Calculated properties

Crystal & Symmetry & Theory & Largest local spin magnetic moment μ_spin [μ_B] \\
\hline
Co₆Pd₁₄Sb₇ & R3̄ & DFT-PBE & 1.200 \\